Within HSE06 ΔSCF on r2SCAN+rVV10 geometries, a C atom (in C9H17N2Zr; bonded to 3 H and N; one of 3 alike) of the adsorbed product of the step O-H* + ZrCp(NMe2)3 → O-Zr(C5H5)(NMe2)2* + HNMe2 on hydroxylated monoclinic HfO2(001), with 7.6 bridging OH per nm² (coverage 0.95 per nm²) (remark: its lab check passed, but had no case like this; the product may have lower forms) is found to have a C 1s BE (vs. E_vac of the adsorbate-free surface, one-point calibration to experiment) of 290.26 eV.